Computed values

Li(110)/Ni₂Si(100) by r2SCAN+rVV10 (remark: this method failed its lab check) -> work of interfacial separation per unit area 2.33 J/m^2, work of adhesion (capped at twice the metal surface energy) 1.10 J/m^2, contact angle 0 °
V₂AlC(0001) with a Pd(111) overlayer by r2SCAN+rVV10 -> interface separation energy 5.41 J/m^2, minimum distance across the interface d_min 2.30 Å, interfacial contact potential 0.41 eV